Simulation summary

Within r2SCAN with half a core hole, an O atom (neighbours Ga at 1.84 Å (which has 4 O), Ga at 1.85 Å (4 O), Zn at 2.05 Å (5 O); 3.44 Å from the defect) at an O vacancy (charge 0; the missing O was bonded to 2 In and 1 Ga; nearest metals In at 1.5 Å, In at 2.0 Å, Ga at 2.9 Å, Ga at 3.2 Å and In at 3.2 Å) in a-InGaZnO4 at a low density of 5.53 g/cm³ (spectral broadening 1 eV, measured ZnO peak used as the energy calibration standard) (remark: not checked against measurements; a learned potential made the glass) is found to have an O K-edge XANES peak height (absolute cross section, peak 1 of 4) of 1.09 Mb, an absolute height of the 2nd of 4 peaks in the oxygen K-edge absorption spectrum of 1.12 Mb, an O K-edge absorption cross section at the 3rd of 4 peaks of 0.78 Mb and a maximum cross-section of the 4th of 4 peaks in the O K-edge absorption spectrum of 0.48 Mb.